According to r2SCAN on HSE06 geometries, Ag on the Ga site in gallium(III) arsenide (charge -1, spin 1/2, about C1 symmetry, nucleus: Ga with 4 As at 2.42 to 2.46 Å, 2.42 Å from the atom with the most spin) (remark: sensitive to the k-mesh) has a spin density integrated over the atom's Voronoi cell of 0.002 electrons.